r2SCAN meta-GGA gives a dilute Sb solute in fluorite-type CoSi2 (space group Fm-3m) a heat of solution of Sb of 1.48 eV, a heat of solution of Sb at saturation of 1.48 eV, a change of volume by one atom of Sb of 10.0 Å³ and an excess of the heat at saturation over that from the element of 0.00 eV.
r2SCAN meta-GGA predicts that a dilute Sb solute in CoOs3Si4 (space group R3) has a heat of solution of Sb of 1.90 eV, a heat of solution of Sb at saturation of 2.03 eV, a change of volume by one atom of Sb of 9.2 Å³ and an excess of the heat at saturation over that from the element of 0.12 eV.